DFT results

Task: estimate the transition-state theory on RPBE-D3(0) on r²SCAN+rVV10 geometries result for one F atom on free-standing graphene with a Stone-Wales defect (remark: not checked against measurements; bonds of the sheet break open; the atom probably desorbs more easily than it passes; rough, by a factor of ten or more; no tunnelling).
Answer: base-10 logarithm of the through-sheet barrier-crossing rate in s⁻¹ (from the landing position, 25 °C) -86.7 and base-10 logarithm of the through-sheet barrier-crossing rate in s⁻¹ (from the landing position, 400 °C) -31.5

Task: estimate the transition-state theory on r²SCAN+rVV10 result for an isolated NO molecule on unsupported graphene with a V$_{6}$ pore (one hexagon removed) terminated by 6 H atoms, one per edge atom (remark: not checked against measurements; a lower site may be missing; rough, by a factor of ten or more; no tunnelling).
Answer: per-pore rate of crossing the membrane barrier as log₁₀(r/s⁻¹), from the free gas at 25 °C and 1 bar -17.1, log10 of the pre-exponential factor in s⁻¹ for permeation per pore from the gas at 1 bar and 25 °C 4.1, per-pore rate of crossing the membrane barrier as log₁₀(r/s⁻¹), from the free gas at 400 °C and 1 bar -4.9 and log10 of the pre-exponential factor in s⁻¹ for permeation per pore from the gas at 1 bar and 400 °C 4.4

Task: estimate the transition-state theory on HSE06-D3(BJ) on r²SCAN+rVV10 geometries result for a single N atom on free-standing graphene with a divacancy whose 4 edge carbons are substituted by O (remark: not checked against measurements; bonds of the sheet break open; rough, by a factor of ten or more; no tunnelling).
Answer: base-10 logarithm of the through-sheet barrier-crossing rate in s⁻¹ (from the landing position, 25 °C) -22.5 and base-10 logarithm of the through-sheet barrier-crossing rate in s⁻¹ (from the landing position, 400 °C) -2.6